Crystal	System	Method	Remark	Result
baddeleyite-type HfO2	Fe at the Hf position (Fe(Hf)), spin state with total moment 6 μB for defect charge +2 and 5 μB for defect charge +1	DD-r2SCAN	the same atoms are lower as another defect; the spin is unsure; the host also self-traps holes; such values missed their lab check	vertical valence-band-to-defect transition energy, initial charge +2 2.06 eV
beta-N4Si3	interstitial Fe (Fe(i)), N↑ − N↓ equivalent to 3 μB at q = -1 and 2 μB at q = -2, higher-lying local minimum at q = -1	r²SCAN	a lower electronic state was found; such energies were too low in their lab check	vertical photoionisation energy for electron release from charge state -2 2.76 eV; vertical emission energy for radiative capture of a hole by the defect in charge state -2 2.23 eV